DFT results

formula  symmetry  case  theory  remark  result
BaAg2BiAs  P4/nmm  Sr substituting for Ba, 1 in 8  DFT-LDA  -  average DOS within approximately ±0.4 eV of the Fermi level 0.273 states/eV per atom
Y$_4$Ge$_2$N  I4/mmm, #139  -  DFT (PBEsol)  -  lowest q = 0 optical phonon frequency ν$_{opt}$ (minus sign if imaginary) 96.09 cm^-1
HfAu5  C2/m  (100) surface, 13.2 Å film  r²SCAN+SOC  -  workfunction 5.0 eV
KHfO$_3$(010) surface  C2/c, #15  11.4 Å slab  r2SCAN meta-GGA  -  average nearest-neighbor distance ⟨d$_{NN}$⟩ 2.007 Å; film thickness (nucleus to nucleus) 10.58 Å; shortest interatomic distance d$_{min}$ 1.527 Å
Li$_2$TlCl$_3$  -  (010) film, film thickness ~8 Å, plane indexed on the ordered lattice  GW (G0W0 from r²SCAN)  -  calculated direct band gap 6.365 eV
Sr$_3$Mg$_2$In$_9$  C2/m, #12  neutral B at an interstitial site, supercell size: 28 atoms, reference: pure elements  r2SCAN meta-GGA  -  formation energy E$_f$ 1.8 eV
Ba$_3$CuIn(010) surface  C2/m, #12  8.6 Å slab  r2SCAN meta-GGA  -  average nearest-neighbor distance ⟨d$_{NN}$⟩ 3.083 Å; film thickness (nucleus to nucleus) 7.730 Å; shortest interatomic distance d$_{min}$ 2.422 Å
NaAgN$_2$O$_4$(100) surface  Fdd2, #43  7.7 Å slab  DFT (PBEsol)  -  E$_{vac}$ − E$_{CBM}$ 3.5 eV
Ti$_6$IrCo(100) surface  I4/mmm, #139  4.3 Å slab  DFT (PBEsol)  -  magnetization M 0.0 Bohr magnetons per atom
CaZn(11$\bar{2}$0) surface  R$\bar{3}$m, #166  8.7 Å slab  HSEsol  -  workfunction 3.2 eV
RuPtNiAl$_3$(110) surface  P4mm, #99  4.3 Å slab  r²SCAN+rVV10  doubtful: it includes the strain energy of another functional's geometry  surface energy γ 2.1 J m-2
RbMnSe2  I-4m2  (100) surface, 5.9 Å film  HSE06 hybrid DFT  -  spin polarization P close to the Fermi level 100 %; largest on-site spin moment 4.352 μ_B
K$_2$ZnSi$_2$O$_6$  C222$_1$, #20  P substituting for O (site 4 of 4), sublattice concentration 1/24  r2SCAN meta-GGA  -  ΔE$_{sub}$ 5.8 eV
Ag$_3$Cu$_7$  Pmmm, #47  -  HSE06 hybrid DFT  -  average DOS within approximately ±0.2 eV of the Fermi level 0.252 states/eV per atom
Cu$_3$P$_2$O$_8$  R3, #146  As substituting for P (site 1 of 2), sublattice concentration 1/4  B1WC  not the ground state; doubtful  calculated largest gap near E$_F$ 2.593 eV
CoNi3Cu2  Pmn21  (100) surface, 6.2 Å film  HSE03  -  calculated E$_{gap}$ 0.0 eV